First-principles data

Calculations on an ordered monolayer of C6H6O (R-OH → RO* + ½ H2, R = phenyl) on clean Rh(111) (3.22 molecules per nm², 1 per cell) with r2SCAN+rVV10 on rev-vdW-DF2 geometries (remark: not checked against measurements) yield an energy of reaction per attached molecule starting from the unfunctionalised substrate and the gas (negative if downhill) of -0.99 eV and a work function of the unfunctionalized surface of 5.25 eV.

Calculations on a K dopant on an Al site in ordered AlSb0.75As0.25 in P-43m, no. 215 (an ordered alloy) with r2SCAN+rVV10 with HSE06 band edges (remark: spin-orbit coupling matters here, and is left out) yield a (0/1-) CTL above the VBM of 0.51 eV, a (0/1-) CTL below the CBM of 0.91 eV, a (1-/2-) CTL above the VBM of 0.93 eV and a (1-/2-) CTL below the CBM of 0.49 eV.

Calculations on the third transition state in the aqueous cleavage of the Si-O bond of SiF-O at a bridgehead of the cage Si(OSiH2O)3SiH (a cluster model of SiO2) by HF (3 further explicit waters, etchant at 1 mol/L, associative path; at this point: Si-O breaks) with B3LYP-D4/C-PCM yield a Si-O bond distance (bond to the leaving group) of 2.163 angstrom and a magnitude of the imaginary frequency ν‡ of 104 cm-1.

With optB86b-vdW on r2SCAN geometries, we obtain for Hf diffusion via vacancies in WC in P-6m2, no. 187 (on W's site, paired with a vacancy of W, rich limits set by the pure elements or spontaneous vacancies, ignoring other compounds) (remark: the same calculation in r2SCAN missed its lab check; may not be converged with the cell's size; diffusion in real samples may be far faster) an activation energy for diffusion including vacancy formation in the tungsten-rich limit of 9.90 eV and an activation energy for diffusion including vacancy formation in the carbon-rich limit of 9.41 eV.

With PBEsol on HSE06 geometries, we obtain for a complex of a Fe dopant on a Ga site and a P dopant on a N site in α-GaN (charge +1, spin 2, about C3v symmetry, nucleus: Ga with 3 N at 1.92 to 1.93 Å and 1 P at 2.26 Å, 3.71 Å from the atom with the most spin, mean of 3 alike) (remark: may be spin-contaminated) a ⁶⁹Ga quadrupolar coupling constant CQ of 17.9 MHz and a spin density integrated over the atom's Voronoi cell of 0.019 electrons.

With r2SCAN, we obtain for an added nitrogen atom in amorphous Ru37Ta37N26 (in one cell, at the highest saddle of the easiest endless path, with nearby atoms Ta 2.00, Ru 2.08, Ru 2.08, Ta 2.32, Ta 2.35 Å away) (remark: a learned potential made the glass; no mode is imaginary here, as the unstable one also moves the host) a ν_min of the three N modes (host fixed) of 169 cm-1, a second-highest of the three vibrational frequencies of N in the frozen host of 469 cm-1 and a highest of the three N vibrational frequencies with host atoms fixed of 604 cm-1.

With B3LYP-D4/C-PCM with 12 explicit outer waters, we obtain for the aqueous species TaO(C6H5O3)(OH)3⁻ (octahedral, singlet, ligand bound by 1 carbonyl O and 1 phenolic O; ligand, in any protonation state: maltolate) an average Ta–O_phenol distance of 2.106 angstrom, a mean d(Ta–O_CO) of 2.304 angstrom, an average Ta–O distance to the oxo ligands of 1.803 angstrom, a mean Ta–OH bond distance of 2.004 angstrom, a number of solute–outer water hydrogen bonds with the solute as donor of 2 and a nHB accepted from outer-shell waters of 7.

Calculations on Cr on Si's site in Si2N2O in Cmc21 (net spin 1 μB at charge +1 and 2 μB at charge 0) with DD-r2SCAN yield a ΔQ (+1/0) of 1.13 amu^½ Å and a largest atomic displacement between the +1 and 0 charge states of 0.11 angstrom.